Simulation summary

1. Ti4Pt4SnSi3 (P-43m): DFT-r2SCAN volume 17.6 Å³ per atom
2. V2W3 (R-3m): DFT-r2SCAN volume 14.8 Å³ per atom
3. Co2Ge2La (I4/mmm): DFT-r2SCAN volume 17.0 Å³ per atom
4. In2Al4AsP3Sb2 (C2): PET-OMat-S+D3(BJ) (machine-learned potential) volume 25.0 Å³ per atom